DFT results

At the r2SCAN meta-GGA level, Zr-substituted Hf site at the (101) twin boundary of monoclinic-phase HfO2 (substituting on the most open Hf site, charge 0, one solute atom per 0.82 nm²) (remark: not checked against measurements) shows a segregation energy from a substitutional site in bulk HfO2 (negative if bound) of -0.05 eV.